Stillinger-Weber (force field) run on Cd2 S2 Te1 Zn1 (P3m1) finished: average volume per atom = 26 A^3/atom
HLE17 run on Mg6AuGa, (100) film, about 7 Å thick ({110} on the underlying tetragonal axes) finished: near-Fermi-level density of states (DOS, window half-width ≈ 0.2 eV) = 0.390 states/eV per atom
PBEsol run on Al8 Ga1 In1 N4 P6 (Cm) finished: enthalpy of formation = -0.5 eV per atom
r2SCAN run on Ca1 Ga3 Zn2 (P6/mmm), point defect Al_{Zn}, 1/12 substitution finished: substitution energy = 0.3 eV
r2SCAN run on Co2 Ni1 Pd1 (11-20) (P-6m2), 7.7 Å thick film finished: near-Fermi-level density of states (DOS, window half-width ≈ 0.2 eV) = 0.813 states/eV per atom, electron spin polarization in an energy window around EF = -68.34 %, max. atomic spin moment ms = 2.138 μB
PBEsol run on Au2 Ca1 Sr2 (P4/mbm) finished: near-Fermi-level density of states (DOS, window half-width ≈ 0.4 eV) = 0.574 states/eV per atom
r2SCAN-L run on Ag1 Al1 Ca1 Y1 (F-43m), point defect V_{Ag}^{0}, supercell size: 32 atoms, reference: pure elements (remark: doubtful: it includes the strain energy of another functional's geometry) finished: energy of formation = 1.0 eV
HSE06 run on TaPt2 (I4/mmm), (110) surface, 4.8 Å film (remark: doubtful: it includes the strain energy of another functional's geometry) finished: surface energy = 2.0 J/m²
r2SCAN+rVV10 run on Ag1 Rh1 Ti4 (P4/mmm) finished: average volume per atom = 16 A^3/atom
HSE06 run on Cr1 O4 Sc1 (110) (I41/amd), 9.5 Å thick film (remark: doubtful: it includes the strain energy of another functional's geometry) finished: surface energy = 0.7 J/m²
LDA run on Ag4 Sc1 Y1 (P4/mmm) finished: near-Fermi-level density of states (DOS, window half-width ≈ 0.2 eV) = 0.455 states/eV per atom
HSE06 run on PdSe2 (Pa-3), Ta substituting for Pd, 1 in 8 (remark: doubtful: it includes the strain energy of another functional's geometry) finished: substitution energy = -0.5 eV
PBEsol run on Cs1 F2 Tl1 (001) (C2/m), 5.4 Å thick film finished: surface energy = 0.2 J/m²
r2SCAN run on Ru1 Si1 Zn2, (10-10) film, roughly 10 angstroms thick, using the ordered phase's crystallographic axes, outermost ruthenium atoms replaced by iron finished: near-Fermi-level density of states (DOS, window half-width ≈ 0.2 eV) = 0.372 states/eV per atom, electron spin polarization in an energy window around EF = -18.79 %, max. atomic spin moment ms = 2.557 μB
r2SCAN run on Sr3Ga3Ge2TaO14 (P321), neutral Ge vacancy, 46-atom cell finished: average displacement of first-nearest-neighbor atoms away from the defect site = -0.367 Å, maximum host-atom displacement = 1.593 Å
HSE06 run on Pd3Tl2Se2 (R-3m) finished: near-Fermi-level density of states (DOS, window half-width ≈ 0.4 eV) = 0.408 states/eV per atom